{"formula": "Cs6H4S", "sg": "#63", "xc": "r2SCAN+rVV10", "electron density of states mass [m_e]": 1.4, "effective density of conduction states at 300 K [per cm³]": 4e+19, "distance to the next conduction band [eV]": 0.00, "hole mass [m_e]": 9.3, "hole density of states mass [m_e]": 8.2, "effective density of valence states at 300 K [per cm³]": 5.9e+20}
{"formula": "CsKSb2O4", "sg": "#5", "xc": "r2SCAN", "electron density of states mass [m_e]": 1.5, "effective density of conduction states at 300 K [per cm³]": 4.4e+19, "distance to the next conduction band [eV]": 1.09, "hole mass [m_e]": 3.3, "hole density of states mass [m_e]": 7.9, "effective density of valence states at 300 K [per cm³]": 5.6e+20}
{"formula": "Fe2NbV3(PO4)6", "sg": "#1", "xc": "r2SCAN+U", "electron density of states mass [m_e]": 19, "effective density of conduction states at 300 K [per cm³]": 2.1e+21, "distance to the next conduction band of its spin [eV]": 0.02, "distance to the conduction bottom of the other spin [eV]": 0.01, "hole mass [m_e]": 35, "hole density of states mass [m_e]": 11}
{"formula": "CsPaCl14", "sg": "#1", "xc": "r2SCAN+rVV10", "electron density of states mass [m_e]": 19, "effective density of conduction states at 300 K [per cm³]": 2e+21, "distance to the next conduction band [eV]": 0.25, "hole mass [m_e]": 9.2, "hole density of states mass [m_e]": 7.1, "effective density of valence states at 300 K [per cm³]": 4.8e+20}